Calculated properties

1. orthorhombic Nd-Ir-In compound NdIrIn2 in Cmcm: r2SCAN meta-GGA electrons per atom (filled shells, In 5p) 2.1, band centre from the Fermi level (filled shells, In 5p) -3.00 eV
2. triclinic C18H8F16I2N4 in P-1: r2SCAN+rVV10 electrons per atom (filled shells, C 2p) 2.3, band centre from the valence band top (filled shells, C 2p) -5.89 eV, electrons per atom (filled shells, H 1s) 0.7, band centre from the valence band top (filled shells, H 1s) -5.81 eV, electrons per atom (filled shells, N 2p) 3.4, band centre from the valence band top (filled shells, N 2p) -3.94 eV
3. rhombohedral NaFe3Cl12 (sodium iron chloride) in R3c: r2SCAN+U+rVV10 electrons per atom (filled shells, Fe 3d) 5.8, band centre from the Fermi level (filled shells, Fe 3d) -5.23 eV, electrons per atom (filled shells, Cl 3p) 5.4, band centre from the Fermi level (filled shells, Cl 3p) -1.55 eV
4. monoclinic Cs2CePa2Se6 (cesium cerium protactinium selenide) in C2/m: r2SCAN+rVV10 electrons per atom (filled shells, Cs 5p) 6.0, band centre from the Fermi level (filled shells, Cs 5p) -10.22 eV, electrons per atom (filled shells, Ce 5d) 1.7, electrons per atom (filled shells, Ce 4f) 1.2, band centre from the Fermi level (filled shells, Ce 4f) -0.98 eV, electrons per atom (filled shells, Pa 6d) 2.3
5. tetragonal Ti2WP2 (titanium tungsten phosphide) in P4/mbm: r2SCAN meta-GGA electrons per atom (filled shells, Ti 3d) 3.1, band centre from the Fermi level (filled shells, Ti 3d) -2.77 eV, electrons per atom (filled shells, W 5d) 5.3, band centre from the Fermi level (filled shells, W 5d) -3.00 eV, electrons per atom (filled shells, P 3p) 3.6, band centre from the Fermi level (filled shells, P 3p) -5.37 eV
6. tetragonal Cu2NiGeTe4 in I-42m: r2SCAN+rVV10 electrons per atom (filled shells, Ge 4p) 2.4, electrons per atom (filled shells, Te 5s) 1.8, band centre from the Fermi level (filled shells, Te 5s) -11.79 eV, electrons per atom (filled shells, Te 5p) 4.4, band centre from the Fermi level (filled shells, Te 5p) -3.42 eV
7. monoclinic Mg-Ir-Sn compound Mg2Ir2Sn in C2/c: r2SCAN meta-GGA electrons per atom (filled shells, Ir 5d) 8.4, band centre from the Fermi level (filled shells, Ir 5d) -2.58 eV, electrons per atom (filled shells, Sn 5s) 1.5, band centre from the Fermi level (filled shells, Sn 5s) -8.06 eV, electrons per atom (filled shells, Sn 5p) 3.1, band centre from the Fermi level (filled shells, Sn 5p) -3.82 eV
8. orthorhombic Ti-Fe-Ru compound Ti6FeRu5 in Immm: r2SCAN meta-GGA electrons per atom (filled shells, Ti 3d) 2.8, band centre from the Fermi level (filled shells, Ti 3d) -2.72 eV, electrons per atom (filled shells, Fe 3d) 7.0, band centre from the Fermi level (filled shells, Fe 3d) -1.92 eV, electrons per atom (filled shells, Ru 4d) 7.4, band centre from the Fermi level (filled shells, Ru 4d) -3.11 eV
9. tetragonal NbNi6Te2 (niobium nickel telluride) in I4mm: r2SCAN meta-GGA electrons per atom (filled shells, Te 5p) 4.3, band centre from the Fermi level (filled shells, Te 5p) -4.62 eV
10. NaCdSbTe3 in P21/m: r2SCAN+rVV10 electrons per atom (filled shells, Cd 4d) 10, band centre from the valence band top (filled shells, Cd 4d) -8.57 eV, electrons per atom (filled shells, Sb 5s) 1.9, band centre from the valence band top (filled shells, Sb 5s) -8.43 eV, electrons per atom (filled shells, Sb 5p) 2.7, electrons per atom (filled shells, Te 5s) 1.9
11. monoclinic Ba-Ag-Zn-Ga compound Ba2AgZn6Ga in C2/m: r2SCAN meta-GGA electrons per atom (filled shells, Ba 5p) 6.0, band centre from the Fermi level (filled shells, Ba 5p) -13.85 eV, electrons per atom (filled shells, Ag 4d) 9.9, band centre from the Fermi level (filled shells, Ag 4d) -4.95 eV, electrons per atom (filled shells, Zn 3d) 10, band centre from the Fermi level (filled shells, Zn 3d) -7.51 eV
12. Zr2Co3Al in P63/mmc: r2SCAN meta-GGA electrons per atom (filled shells, Zr 4d) 3.2, band centre from the Fermi level (filled shells, Zr 4d) -2.30 eV, electrons per atom (filled shells, Co 3d) 7.8, band centre from the Fermi level (filled shells, Co 3d) -2.09 eV, electrons per atom (filled shells, Al 3p) 2.5, band centre from the Fermi level (filled shells, Al 3p) -3.13 eV
13. monoclinic Ca-La-Rh compound Ca3LaRh in C2/m: r2SCAN meta-GGA electrons per atom (filled shells, La 5d) 2.5, band centre from the Fermi level (filled shells, La 5d) -1.66 eV, electrons per atom (filled shells, La 4f) 0.2, band centre from the Fermi level (filled shells, La 4f) -2.51 eV, electrons per atom (filled shells, Rh 4d) 8.6, band centre from the Fermi level (filled shells, Rh 4d) -2.69 eV
14. orthorhombic Mg-Ir-Bi compound Mg8Ir2Bi3 in Cmmm: r2SCAN meta-GGA electrons per atom (filled shells, Ir 5d) 8.8, band centre from the Fermi level (filled shells, Ir 5d) -2.07 eV, electrons per atom (filled shells, Bi 6s) 1.9, band centre from the Fermi level (filled shells, Bi 6s) -11.19 eV, electrons per atom (filled shells, Bi 6p) 4.3, band centre from the Fermi level (filled shells, Bi 6p) -2.81 eV
15. orthorhombic GdTa3O9 (gadolinium tantalum oxide) in Pnma: r2SCAN meta-GGA electrons per atom (filled shells, O 2p) 4.9, band centre from the valence band top (filled shells, O 2p) -2.74 eV
16. monoclinic KSeO2Cl in P21/m: r2SCAN meta-GGA electrons per atom (filled shells, O 2p) 4.8, band centre from the valence band top (filled shells, O 2p) -2.32 eV
17. tetragonal La-Mg-Al compound LaMg9Al2 in I41/amd: r2SCAN meta-GGA electrons per atom (filled shells, La 5d) 2.8, band centre from the Fermi level (filled shells, La 5d) -1.38 eV, electrons per atom (filled shells, La 4f) 0.1, band centre from the Fermi level (filled shells, La 4f) -0.90 eV, electrons per atom (filled shells, Al 3p) 3.7, band centre from the Fermi level (filled shells, Al 3p) -2.52 eV
18. tetragonal Na-Ba-Hg compound Na6BaHg2 in P4/mmm: r2SCAN meta-GGA electrons per atom (filled shells, Ba 5p) 6.0, band centre from the Fermi level (filled shells, Ba 5p) -14.61 eV, electrons per atom (filled shells, Hg 5d) 10, band centre from the Fermi level (filled shells, Hg 5d) -7.56 eV
19. monoclinic La6P5S in C2/m: r2SCAN+rVV10 electrons per atom (filled shells, La 5d) 1.9, electrons per atom (filled shells, La 4f) 0.2, band centre from the Fermi level (filled shells, La 4f) -2.04 eV, electrons per atom (filled shells, P 3p) 3.9, band centre from the Fermi level (filled shells, P 3p) -2.23 eV, electrons per atom (filled shells, S 3p) 4.6
20. tetragonal Sr-Ni-Ga-Sn compound Sr2Ni4Ga3Sn in P-4m2: r2SCAN meta-GGA electrons per atom (filled shells, Ni 3d) 9.0, band centre from the Fermi level (filled shells, Ni 3d) -1.68 eV, electrons per atom (filled shells, Ga 4s) 1.4, band centre from the Fermi level (filled shells, Ga 4s) -6.42 eV, electrons per atom (filled shells, Ga 4p) 2.5, band centre from the Fermi level (filled shells, Ga 4p) -2.53 eV
21. monoclinic C12H18O5 in Pc: r2SCAN+rVV10 electrons per atom (filled shells, C 2p) 2.7, band centre from the valence band top (filled shells, C 2p) -4.86 eV, electrons per atom (filled shells, H 1s) 0.7, band centre from the valence band top (filled shells, H 1s) -4.81 eV, electrons per atom (filled shells, O 2p) 4.6, band centre from the valence band top (filled shells, O 2p) -3.46 eV
22. monoclinic C10H12MnN6O2Se2 in P21/c: r2SCAN+rVV10 electrons per atom (filled shells, N 2p) 3.4, band centre from the valence band top (filled shells, N 2p) -4.98 eV, electrons per atom (filled shells, H 1s) 0.5, band centre from the valence band top (filled shells, H 1s) -7.50 eV, electrons per atom (filled shells, Se 4p) 4.3, band centre from the valence band top (filled shells, Se 4p) -2.13 eV
23. monoclinic Zr4AsTe5 in C2/m: r2SCAN+rVV10 electrons per atom (filled shells, Te 5s) 1.8, band centre from the Fermi level (filled shells, Te 5s) -11.36 eV, electrons per atom (filled shells, Te 5p) 4.4, band centre from the Fermi level (filled shells, Te 5p) -2.97 eV
24. monoclinic Ba3SrMg2Si4O14 in Cm: r2SCAN meta-GGA electrons per atom (filled shells, Ba 5p) 5.9, band centre from the valence band top (filled shells, Ba 5p) -9.85 eV, electrons per atom (filled shells, Si 3p) 0.9, band centre from the valence band top (filled shells, Si 3p) -3.39 eV, electrons per atom (filled shells, O 2p) 5.3, band centre from the valence band top (filled shells, O 2p) -1.83 eV
25. Sc2Al in I4/mmm: r2SCAN meta-GGA electrons per atom (filled shells, Sc 3d) 1.9, band centre from the Fermi level (filled shells, Sc 3d) -1.11 eV, electrons per atom (filled shells, Al 3p) 2.5, band centre from the Fermi level (filled shells, Al 3p) -2.33 eV
26. monoclinic MgVSi2O6 in C2/c: r2SCAN+U electrons per atom (filled shells, V 3d) 3.5, band centre from the valence band top (filled shells, V 3d) -0.88 eV, electrons per atom (filled shells, Si 3p) 0.9, band centre from the valence band top (filled shells, Si 3p) -7.69 eV, electrons per atom (filled shells, O 2p) 5.2, band centre from the valence band top (filled shells, O 2p) -5.95 eV
27. FrMnAs in P4/nmm: r2SCAN+rVV10 electrons per atom (filled shells, Mn 3d) 5.5, band centre from the valence band top (filled shells, Mn 3d) -2.91 eV, electrons per atom (filled shells, As 4s) 1.7, band centre from the valence band top (filled shells, As 4s) -10.41 eV, electrons per atom (filled shells, As 4p) 4.6, band centre from the valence band top (filled shells, As 4p) -2.17 eV
28. tetragonal UCuAsN in P4/nmm: r2SCAN meta-GGA electrons per atom (filled shells, As 4s) 1.5, band centre from the Fermi level (filled shells, As 4s) -11.46 eV, electrons per atom (filled shells, As 4p) 3.8, band centre from the Fermi level (filled shells, As 4p) -3.46 eV, electrons per atom (filled shells, N 2p) 3.6, band centre from the Fermi level (filled shells, N 2p) -4.04 eV
29. monoclinic SrSi(PO4)2 in C2/m: r2SCAN meta-GGA electrons per atom (filled shells, Si 3p) 1.0, band centre from the valence band top (filled shells, Si 3p) -7.27 eV, electrons per atom (filled shells, P 3p) 1.1, band centre from the valence band top (filled shells, P 3p) -5.52 eV, electrons per atom (filled shells, O 2p) 5.1, band centre from the valence band top (filled shells, O 2p) -3.08 eV
30. rhombohedral Ba14Sn3As12 (barium tin arsenide) in R3: r2SCAN+rVV10 electrons per atom (filled shells, Ba 5p) 6.0, band centre from the valence band top (filled shells, Ba 5p) -13.21 eV, electrons per atom (filled shells, Sn 5s) 1.5, band centre from the valence band top (filled shells, Sn 5s) -7.20 eV, electrons per atom (filled shells, Sn 5p) 2.5, electrons per atom (filled shells, As 4s) 1.8
31. monoclinic C4H11BBrF4N in P21/m: r2SCAN+rVV10 electrons per atom (filled shells, N 2p) 2.7, band centre from the valence band top (filled shells, N 2p) -5.85 eV, electrons per atom (filled shells, Br 4p) 5.0, band centre from the valence band top (filled shells, Br 4p) -1.11 eV, electrons per atom (filled shells, F 2p) 5.6, band centre from the valence band top (filled shells, F 2p) -3.45 eV
32. trigonal Ni2SbTe in P-3m1: r2SCAN+rVV10 electrons per atom (filled shells, Te 5s) 1.9, band centre from the Fermi level (filled shells, Te 5s) -11.46 eV, electrons per atom (filled shells, Te 5p) 4.2, band centre from the Fermi level (filled shells, Te 5p) -3.14 eV